HgGeSe (P3m1) by r²SCAN+rVV10 shifted to the HSE06 gap -> static refractive index n(0) 3.39, optical permittivity ε$_{opt}$ 11.5, optical constant n at 589 nm 4.70, Δn(λ → ∞) 0.081, 589 nm birefringence 0.379, direct absorption onset at α = 1 μm⁻¹ 1.55 eV
GdO$_2$H$_2$Cl (P2$_1$/m) by r²SCAN shifted to the HSE06 gap -> principal refractive index at 589 nm (axis close to the bc-plane normal) 1.79, b-axis refractive index at 589 nm 1.83, n (λ = 589 nm, E at 5° to c) 1.83